Computed values

rhombohedral Co₆Zn (R3̄), transition: Curie
functional: LDA force theorem, mean field
mean-field T_C from force-theorem exchange parameters: 1132 K